Relaxed structures from a DFT study of W on In's site next to interstitial O in In2O3 (Ia-3)

They can include metastable forms, forms that only their symmetry keeps from distorting, and reference structures, such as a clean host or a free molecule. Many lattices were held, and may come from another functional. Learned potentials proposed many of the starting structures, and made any amorphous part.

A supercell with the defect (31 In, 49 O and 1 W atoms, charge +3), relaxed in r2SCAN:
81
Lattice="0 10.157 0 0 0 -10.157 -10.157 0 0" pbc="T T T"
In -10.117 5.043 -10.118
In -2.597 7.34 -10.106
In -0.011 0.121 -10.042
In -7.433 7.849 -9.993
O -6.515 1.338 -9.19
O -3.628 3.742 -9.198
O -1.412 8.846 -9.171
O -8.712 6.383 -9.141
O -1.015 1.48 -8.79
O -9.168 3.616 -8.818
O -1.337 6.071 -8.832
O -4.111 6.502 -8.795
O -5.979 8.759 -8.758
O -8.78 9.158 -8.841
O -3.745 0.977 -8.738
O -6.396 4.108 -8.737
In -5.076 2.538 -7.964
In -10.149 7.618 -7.972
In -7.26 0.013 -7.628
In -2.227 0.02 -7.61
In -7.931 5.039 -7.61
In -2.882 5.075 -7.642
In -10.151 2.53 -7.268
In -5.065 7.606 -7.239
O -8.819 0.934 -6.522
O -1.351 4.105 -6.537
O -6.418 6.054 -6.502
O -3.748 9.186 -6.501
O -6.041 1.428 -6.418
O -4.115 3.656 -6.427
O -9.191 6.495 -6.391
O -0.972 8.724 -6.395
O -1.42 1.322 -6.023
O -8.726 3.717 -6.047
O -3.635 6.387 -6.015
O -6.53 8.841 -6.017
In -0.012 5.015 -5.157
In -5.064 0.014 -5.086
In -7.6 2.185 -5.098
In -2.57 2.867 -5.108
In -5.113 5.056 -5.091
In -7.613 7.287 -5.122
In -2.583 7.963 -5.129
In -10.147 10.15 -5.111
O -3.625 1.315 -4.095
O -6.547 3.752 -4.098
O -1.321 6.49 -4.095
O -8.877 8.671 -4.02
O -9.197 1.371 -3.754
O -0.984 3.686 -3.753
O -6.407 0.964 -3.667
O -3.772 4.102 -3.675
O -6.15 6.513 -3.727
O -4.06 8.726 -3.732
O -9.032 6.114 -3.585
O -1.251 8.954 -3.556
W -0.074 7.501 -2.974
In -5.087 2.533 -2.885
In -7.924 0.061 -2.542
In -2.258 4.985 -2.538
In -7.257 5.079 -2.506
In -2.89 10.155 -2.507
In -10.153 2.543 -2.219
In -5.09 7.628 -2.207
O -8.797 7.726 -1.588
O -9.653 8.912 -1.605
O -0.925 6.699 -1.534
O -1.333 0.973 -1.438
O -8.819 4.137 -1.446
O -3.647 6.079 -1.426
O -6.505 9.181 -1.381
O -4.11 1.436 -1.345
O -6.04 3.645 -1.343
O -8.743 1.332 -0.975
O -1.396 3.787 -0.977
O -6.4 6.39 -0.95
O -3.7 8.83 -0.966
In -5.096 0.037 -0.004
In -2.556 2.21 -0.013
In -7.594 2.882 -0.001
In -5.028 5.045 -0.003

A supercell with the defect (31 In, 49 O and 1 W atoms, charge +3), relaxed in HSE06:
81
Lattice="0 10.157 0 0 0 -10.157 -10.157 0 0" pbc="T T T"
In -5.026 5.044 -10.154
In -10.108 5.025 -10.103
In -2.601 7.343 -10.105
In -0.022 0.12 -10.049
In -7.437 7.846 -9.999
O -6.514 1.334 -9.182
O -3.625 3.744 -9.191
O -1.416 8.846 -9.167
O -8.704 6.376 -9.135
O -1.017 1.479 -8.795
O -9.153 3.608 -8.814
O -1.328 6.075 -8.843
O -4.1 6.501 -8.791
O -5.989 8.753 -8.759
O -8.787 9.154 -8.85
O -3.745 0.983 -8.738
O -6.391 4.097 -8.733
In -5.072 2.536 -7.956
In -10.145 7.617 -7.974
In -7.264 0.01 -7.63
In -2.229 0.02 -7.61
In -7.92 5.038 -7.606
In -2.876 5.074 -7.64
In -10.148 2.525 -7.271
In -5.063 7.606 -7.241
O -8.818 0.937 -6.523
O -1.344 4.1 -6.541
O -6.411 6.057 -6.496
O -3.75 9.183 -6.499
O -6.048 1.426 -6.416
O -4.104 3.656 -6.424
O -9.18 6.494 -6.391
O -0.976 8.725 -6.399
O -8.725 3.718 -6.051
O -1.417 1.321 -6.03
O -3.633 6.389 -6.02
O -6.53 8.84 -6.023
In -0.01 5.018 -5.16
In -5.066 0.016 -5.086
In -7.598 2.189 -5.099
In -2.566 2.863 -5.107
In -5.108 5.055 -5.09
In -7.608 7.29 -5.12
In -2.585 7.965 -5.13
In -10.143 10.148 -5.117
O -3.625 1.314 -4.09
O -6.544 3.753 -4.091
O -1.318 6.496 -4.101
O -8.876 8.67 -4.017
O -9.191 1.369 -3.757
O -0.989 3.694 -3.755
O -6.407 0.973 -3.667
O -3.771 4.093 -3.675
O -6.154 6.508 -3.723
O -4.064 8.728 -3.731
O -9.044 6.124 -3.579
O -1.252 8.952 -3.566
W -0.081 7.503 -2.978
In -5.086 2.532 -2.881
In -2.897 0.001 -2.505
In -7.922 0.066 -2.544
In -2.261 4.982 -2.537
In -7.251 5.075 -2.499
In -10.152 2.544 -2.224
In -5.091 7.628 -2.207
O -0.936 6.724 -1.554
O -8.83 7.75 -1.575
O -9.662 8.91 -1.617
O -1.341 0.987 -1.441
O -8.816 4.131 -1.442
O -3.641 6.08 -1.422
O -6.513 9.178 -1.379
O -4.11 1.435 -1.341
O -6.042 3.644 -1.337
O -8.749 1.33 -0.98
O -1.389 3.793 -0.983
O -6.391 6.39 -0.952
O -3.709 8.83 -0.97
In -5.099 0.036 0
In -2.557 2.214 -0.012
In -7.59 2.874 0.001

A supercell with the defect (31 In, 49 O and 1 W atoms, charge +3), relaxed in PBEsol:
81
Lattice="0 10.157 0 0 0 -10.157 -10.157 0 0" pbc="T T T"
In -10.119 5.042 -10.116
In -2.597 7.339 -10.106
In -0.011 0.122 -10.04
In -7.43 7.851 -9.989
O -6.514 1.339 -9.187
O -3.629 3.741 -9.196
O -1.409 8.846 -9.17
O -8.713 6.384 -9.14
O -1.017 1.481 -8.79
O -9.165 3.617 -8.817
O -1.336 6.073 -8.831
O -4.108 6.499 -8.796
O -5.974 8.763 -8.759
O -8.779 9.156 -8.839
O -3.743 0.98 -8.742
O -6.396 4.105 -8.739
In -5.074 2.538 -7.965
In -10.148 7.618 -7.972
In -7.259 0.012 -7.628
In -2.225 0.02 -7.61
In -7.931 5.039 -7.61
In -2.881 5.074 -7.641
In -10.149 2.528 -7.266
In -5.063 7.605 -7.237
O -8.817 0.935 -6.519
O -1.35 4.099 -6.537
O -6.418 6.055 -6.499
O -3.746 9.186 -6.5
O -6.042 1.426 -6.419
O -4.112 3.659 -6.429
O -9.186 6.492 -6.392
O -0.975 8.726 -6.397
O -1.415 1.322 -6.024
O -8.725 3.717 -6.049
O -3.637 6.387 -6.018
O -6.524 8.839 -6.023
In -0.013 5.017 -5.157
In -5.062 0.016 -5.087
In -7.6 2.183 -5.099
In -2.568 2.867 -5.109
In -5.115 5.055 -5.092
In -7.612 7.29 -5.121
In -2.582 7.963 -5.127
In -10.145 10.146 -5.11
O -3.624 1.316 -4.092
O -6.545 3.749 -4.095
O -1.327 6.486 -4.095
O -8.875 8.671 -4.019
O -9.195 1.372 -3.754
O -0.986 3.69 -3.753
O -6.406 0.968 -3.671
O -3.772 4.097 -3.68
O -6.152 6.509 -3.727
O -4.065 8.729 -3.732
O -9.036 6.111 -3.578
O -1.254 8.955 -3.557
W -0.077 7.499 -2.971
In -5.086 2.533 -2.886
In -7.925 0.063 -2.546
In -2.259 4.988 -2.542
In -7.257 5.077 -2.506
In -2.89 10.154 -2.508
In -10.154 2.544 -2.219
In -5.093 7.63 -2.208
O -8.805 7.732 -1.584
O -9.651 8.916 -1.609
O -0.935 6.703 -1.527
O -1.333 0.974 -1.435
O -8.819 4.135 -1.442
O -3.649 6.081 -1.427
O -6.511 9.177 -1.377
O -4.107 1.433 -1.347
O -6.041 3.646 -1.343
O -8.746 1.333 -0.976
O -1.394 3.788 -0.982
O -6.4 6.391 -0.954
O -3.704 8.828 -0.969
In -5.096 0.039 -0.006
In -2.556 2.21 -0.015
In -7.594 2.882 -0.001
In -5.028 5.044 -0.004

A supercell with the defect (31 In, 49 O and 1 W atoms, charge +3), relaxed in RPBE:
81
Lattice="0 10.157 0 0 0 -10.157 -10.157 0 0" pbc="T T T"
In -10.124 5.047 -10.122
In -2.596 7.343 -10.106
In -10.155 0.133 -10.03
In -7.419 7.851 -9.976
O -6.525 1.338 -9.193
O -3.616 3.747 -9.201
O -1.411 8.856 -9.176
O -8.706 6.38 -9.144
O -1.016 1.498 -8.792
O -9.172 3.607 -8.825
O -1.334 6.073 -8.819
O -4.116 6.51 -8.802
O -5.956 8.765 -8.757
O -8.775 9.159 -8.826
O -3.747 0.977 -8.735
O -6.389 4.114 -8.733
In -5.074 2.54 -7.969
In -10.146 7.62 -7.972
In -7.253 0.015 -7.626
In -2.224 0.02 -7.611
In -7.935 5.035 -7.611
In -2.883 5.078 -7.643
In -10.147 2.528 -7.261
In -5.062 7.603 -7.232
O -1.346 4.104 -6.551
O -8.825 0.926 -6.529
O -6.418 6.054 -6.512
O -3.75 9.188 -6.511
O -6.035 1.438 -6.413
O -4.119 3.651 -6.426
O -9.196 6.501 -6.386
O -0.971 8.711 -6.391
O -1.426 1.314 -6.018
O -8.715 3.721 -6.043
O -3.626 6.376 -6.01
O -6.538 8.848 -6.013
In -0.016 5.016 -5.157
In -5.059 0.014 -5.087
In -7.602 2.176 -5.097
In -2.571 2.868 -5.113
In -5.122 5.054 -5.094
In -7.616 7.29 -5.123
In -2.583 7.961 -5.128
In -10.148 10.143 -5.106
O -3.61 1.309 -4.098
O -6.563 3.753 -4.1
O -1.344 6.478 -4.087
O -8.867 8.674 -4.012
O -9.199 1.379 -3.759
O -0.986 3.673 -3.763
O -6.4 0.956 -3.659
O -3.784 4.102 -3.674
O -6.147 6.521 -3.734
O -4.069 8.718 -3.738
O -9.041 6.098 -3.572
O -1.252 8.961 -3.547
W -0.08 7.495 -2.963
In -5.089 2.531 -2.892
In -7.926 0.051 -2.547
In -2.262 4.988 -2.549
In -7.259 5.081 -2.51
In -2.883 10.155 -2.512
In -10.152 2.544 -2.221
In -5.093 7.631 -2.208
O -8.795 7.711 -1.576
O -9.659 8.904 -1.588
O -8.828 4.14 -1.456
O -0.939 6.704 -1.513
O -1.319 0.968 -1.445
O -3.656 6.084 -1.439
O -6.502 9.178 -1.381
O -4.107 1.447 -1.348
O -6.037 3.638 -1.343
O -8.729 1.328 -0.975
O -1.406 3.793 -0.98
O -6.41 6.384 -0.95
O -3.69 8.839 -0.968
In -5.095 0.046 -0.013
In -2.553 2.21 -0.019
In -7.594 2.889 -0.005
In -5.022 5.042 -0.011
